Calculated properties

[r²SCAN] Sr2MnSbO6 (space group #87): net magnetization = 0.4 μB per atom
[r²SCAN] Hf3Nb2As3 (space group #193): net magnetization = 0.0 μB per atom